Calculated properties

mono-F-terminated Ge(111), one F per top-layer Ge, etch step (*Ge)3GeF + H2O(g) + H2O(g) → (*Ge)3Ge(OH) + HF(g) + H2O(g) (H2O replacing F, with a second H2O as the proton's relay), 1.25 nm² cell / transition-state theory on rev-vdW-DF2//r2SCAN+rVV10 (remark: r2SCAN+rVV10 missed its lab check on barriers; the products lie above the transition state) / log10 of the surface reaction rate constant in s⁻¹ at 25 °C, from the adsorbed state 10.5 / log10 of the surface reaction rate constant in s⁻¹ at 250 °C, from the adsorbed state 11.4 / log10 of the surface reaction rate constant in s⁻¹ at 600 °C, from the adsorbed state 12.0
α-cristobalite SiO₂(101) slab with 4.9 single Si–OH groups per square nanometer of surface, reaction O-SiH3* + MeOH → O-SiH2(OMe)* + H2 (co-reactant's ligand exchange; following O-H* + SiH3(NiPr2) → O-SiH3* + HNiPr2; the grafted Si is bonded to one O of the surface), 1.63 nm² cell / transition-state theory on HSE06-D3(BJ)//r2SCAN+rVV10 with a CCSD(T) cluster correction (remark: r2SCAN+rVV10 missed its lab check on barriers; a higher saddle may lie on the way) / base-10 logarithm of the forward reaction rate constant (s⁻¹) from the adsorbed complex at 300 °C -3.3 / base-10 logarithm of the forward reaction rate constant (s⁻¹) from the adsorbed complex at 400 °C -1.3
β-phase Si₃N₄ (0001) surface functionalized with NH₂ at 6.0 groups/nm² and NH at 6.0 groups/nm², etch step (*N)2(*NH)Si(OCH3) + HF(g) → (*N)2(*NH)SiF + CH3OH(g) (HF replacing OCH3), 1.50 nm² cell / transition-state theory on RPBE//r2SCAN+rVV10 (remark: r2SCAN+rVV10 missed its lab check on barriers) / log10 k (k in s⁻¹, reaction from the adsorbed state, 25 °C) -23.8 / log10 k (k in s⁻¹, reaction from the adsorbed state, 250 °C) -8.5 / log10 k (k in s⁻¹, reaction from the adsorbed state, 600 °C) -0.3
hydroxylated α-Al₂O₃ (0001) with a bridging OH density of 15.3 nm⁻², reaction O-H* + InMe2(dmp) → O-InMe(dmp)* + CH4 (first ligand exchange; dmp = 3-dimethylaminopropyl), 1.37 nm² cell / transition-state theory on rev-vdW-DF2//r2SCAN+rVV10 (remark: r2SCAN+rVV10 missed its lab check on barriers) / base-10 logarithm of the forward reaction rate constant (s⁻¹) from the adsorbed complex at 100 °C 0.7 / base-10 logarithm of the forward reaction rate constant (s⁻¹) from the adsorbed complex at 200 °C 3.2 / base-10 logarithm of the forward reaction rate constant (s⁻¹) from the adsorbed complex at 300 °C 4.8 / base-10 logarithm of the forward reaction rate constant (s⁻¹) from the adsorbed complex at 400 °C 6.0
hydrogen-passivated Si(100)-2×1 surface with one H bonded to each dimer Si atom, reaction Si-H* + Ta(NMe2)5 → Si-NMe2* + TaH(NMe2)4 (ligand's swap with surface hydrogen), 1.18 nm² cell / transition-state theory on rev-vdW-DF2//r2SCAN+rVV10 (remark: not checked against measurements) / base-10 logarithm of the forward reaction rate constant (s⁻¹) from the adsorbed complex at 100 °C -4.5 / base-10 logarithm of the forward reaction rate constant (s⁻¹) from the adsorbed complex at 200 °C -1.1 / base-10 logarithm of the forward reaction rate constant (s⁻¹) from the adsorbed complex at 300 °C 1.1 / base-10 logarithm of the forward reaction rate constant (s⁻¹) from the adsorbed complex at 400 °C 2.7
Si0.5Ge0.5(100)-(2×1), with one H on each dimer atom, etch step (*Ge)(*Si)GeF2 + HF(g) + H2O(g) → (*Ge)GeF3 + *SiH + H2O(g) (HF breaking the Ge-Si back bond, with H2O as the proton's relay; once the site has reacted with 1 HF), at the Ge that starts bonded to F at 1.75, F at 1.77, Si at 2.39 and Ge at 2.43 Å, whose 2.39 Å bond breaks, 1.22 nm² cell / transition-state theory on HSE06-D3(BJ)//r2SCAN+rVV10 with a ωB97M-V cluster correction (remark: r2SCAN+rVV10 missed its lab check on barriers; a lower path may exist; one random arrangement of the alloy) / log10 k (k in s⁻¹, reaction from the adsorbed state, 25 °C) -24.3 / log10 k (k in s⁻¹, reaction from the adsorbed state, 250 °C) -9.1 / log10 k (k in s⁻¹, reaction from the adsorbed state, 600 °C) -1.0
(101̄0) face of GaN with all outermost Ga singly NH₂-terminated and all outermost N singly H-terminated, reaction N-Ga(NMe2)2* + NH3 → N-Ga(NH2)(NMe2)* + HNMe2 (co-reactant's ligand exchange; following N-H* + Ga(NMe2)3 → N-Ga(NMe2)2* + HNMe2; the grafted Ga is bonded to one NH and one NH2 of the surface), 0.99 nm² cell / transition-state theory on rev-vdW-DF2//r2SCAN+rVV10 (remark: r2SCAN+rVV10 missed its lab check on barriers; a higher saddle may lie on the way; the products lie above the transition state) / base-10 logarithm of the forward reaction rate constant (s⁻¹) from the adsorbed complex at 300 °C 6.5 / base-10 logarithm of the forward reaction rate constant (s⁻¹) from the adsorbed complex at 400 °C 7.4